First-principles data

monoclinic europous iodide, (0 1 0) face, 8.1 Å thick film by DFT (r2SCAN) (remark: doubtful: it includes the strain energy of another functional's geometry) → surface energy σ 0.34 J m⁻²
MgCoZn12 (C2/m) by DFT (PBEsol) → lowest zone-center optical phonon frequency (negative if imaginary) 53.32 cm⁻¹
Al3As2Sb (Pmn21), substitutional Be on the Al site (next to 4 As), site fraction 1/12 by DFT (r2SCAN) → computed widest band gap in the vicinity of the Fermi level 0.892 eV, computed HOMO-LUMO gap 0.000 eV
Ca2Pd2Ga (C2/c) by BEEF-vdW → DOS within ~0.2 eV of EF 0.357 states/eV per atom
V10Mn (C2/m), (100) surface, 20.6 Å film by SevenNet-l3i5 (machine-learned potential) → surface energy σ 3.04 J m⁻²
silicon(IV) oxide (Im-3m), substitutional B on the Si site, site fraction 1/8 by DFT (r2SCAN) → lattice parameter along the a axis 9.765 Å, ⟨dNN⟩ (dopant site, 4-fold coordination) 1.457 Å, relative change in volume per atom -3.733 %
GeSnSeTe (Cm) by hybrid DFT (HSE06) (remark: doubtful: the result may have an error that comes from the set-up or the analysis) → computed Eg 0.38 eV
tetragonal germanium monophosphide (I4mm), (1 1 0) face, 5.0 Å thick film by DFT (LDA) → electron work function 5.16 eV
Ru2RhCo3Al6 (Pm), neutral Al-on-Ru antisite (site 1 of 2), 36-atom cell, μi = μi(pure element) by hybrid DFT (HSE06) (remark: doubtful: it includes the strain energy of another functional's geometry) → E_f 1.92 eV
ZnGa2S2Te2 (P1), neutral S vacancy (site 2 of 2), 35-atom cell, from the pure elements by r2SCAN+rVV10+SOC (remark: doubtful: it includes the strain energy of another functional's geometry) → E_f 3.03 eV
La2Pt2Sn (P2/m) by DFT (r2SCAN) → computed Eg 0.00 eV
KCdSbCl6 (P312), (11-20) surface, 13.7 Å film by DFT (PBEsol) → surface energy σ 0.15 J m⁻²
Sb3Se4 (C2/m) by DFT (LDA) (remark: doubtful: the cells may differ in a second way, such as a distortion that only some of them made, so their differences needn't come from the stated change) → DOS within ~0.2 eV of EF 0.290 states/eV per atom
V3Sn (P4/mmm), Pb substituting for Sn, 1 in 8 by hybrid DFT (HSE06) → DOS within ~0.4 eV of EF 0.648 states/eV per atom
neptunium monosulfide (Fm-3m) by DFT (r2SCAN) → net magnetic moment μ 2.10 μB/atom
ScPtGe (Pnma), (0 0 1) face, 3.7 Å thick film by hybrid DFT (HSE06) → electron work function 3.13 eV
CdZnHg2Se3Te (Cm) by hybrid DFT (HSE06) → ΔHf -0.51 eV/atom
LaCu2F6 (C2/m), (1 1 0) face, 11.1 Å thick film by DFT (r2SCAN) → net magnetic moment μ 0.11 μB/atom
MnFe5Ge3 (P-31m) by DFT (r2SCAN) → DOS within ~0.4 eV of EF 0.661 states/eV per atom, electron spin polarization in an energy window around EF -45.16 %, maximum site-projected spin moment 3.374 Bohr magnetons
ordered Sn0.5Ge0.5Te (C2), neutral vacancy on the Ge sublattice (site 2 of 3), periodic cell with 36 atoms by hybrid DFT (HSE06) → computed widest band gap in the vicinity of the Fermi level 0.574 eV, computed HOMO-LUMO gap 0.000 eV
PbTi3O7 (P21/m), substitutional Sb on the Ti site (site 3 of 3), site fraction 1/12 by DFT (PBEsol) (remark: doubtful) → net magnetic moment of the simulation cell (spin only) 0.331 Bohr magnetons, maximum site-projected spin moment 0.037 Bohr magnetons
BeCdSe2 (Pmn21) by r2SCAN+D3(BJ)-ATM → computed widest band gap in the vicinity of the Fermi level 1.960 eV, computed HOMO-LUMO gap 1.960 eV
RuWPt4Al8 (C2/m) by PET-OMat-S (machine-learned potential) → G_VRH 71.14 GPa, Hill Young's modulus EH 185.3 GPa, maximum zone-centre vibrational frequency of the computational cell 358.6 cm⁻¹, mixing energy relative to RuPt2Al4 and WPt2Al4 in the R-3m structure 3.256 meV/atom, ν (Hill average) 0.303, polycrystalline P-wave velocity 5.094 km/s
diamond (carbon), (1 1 1) face, 8.2 Å slab, dangling bonds saturated with H by DFT (r2SCAN) → EA 0.45 eV
Cu2WO5 (C2/m), substitutional P on the O site (4-fold site), site fraction 1/20 by DFT (r2SCAN) → net magnetic moment of the simulation cell (spin only) 3 Bohr magnetons, maximum site-projected spin moment 0.651 Bohr magnetons
ThCr2Si2-type SrCo2Si2 (I4/mmm), neutral Si-on-Co antisite, 25-atom cell by DFT (r2SCAN) → average nearest-neighbor outward relaxation at the defect site 0.121 Å, largest displacement magnitude among host-lattice atoms 0.132 Å
AgCu8 (R-3), (10-11) face, 15.1 Å thick film by PET-MAD-S 1.6 (machine-learned potential) → surface energy σ 1.85 J m⁻²
ZrTaRu (I4mm), (1 1 0) face, 11.3 Å thick film by DFT (PBEsol) → DOS within ~0.2 eV of EF 0.839 states/eV per atom
silver gallium ditelluride (R3m), (11-20) face, 6.7 Å thick film by HISS+SOC → EA 4.54 eV
Ta2Ge (Pnma), (1 0 0) face, 13.6 Å thick film by HSEsol → computed Eg 0.00 eV; vs experimental value: bulk Ta2Ge (phase not stated): band gap = 0 eV (a metal, no gap)
Ba2LaTaO6 (R-3), substitutional Cs on the Ba site, x_Cs = 7.14% by hybrid DFT (HSE06) (remark: doubtful: the cell isn't fully relaxed) → computed widest band gap in the vicinity of the Fermi level 5.045 eV, computed HOMO-LUMO gap 0.000 eV, net magnetic moment of the simulation cell (spin only) 1 Bohr magnetons, maximum site-projected spin moment 0.070 Bohr magnetons
Y4Al2O (I4/mmm) by SOGGA (remark: doubtful: it includes the strain energy of another functional's geometry) → ΔHf -1.02 eV/atom